Cl on O's site in amorphous InGaZnO4 of low density (5.53 g/cm³), mean over sites by DD-PBE0 (remark: a learned potential made the glass; not checked against measurements; some of its traps are shallow in r2SCAN, and may ionise in a larger cell) → trap depth Ec − Et (-/+) 0.07 eV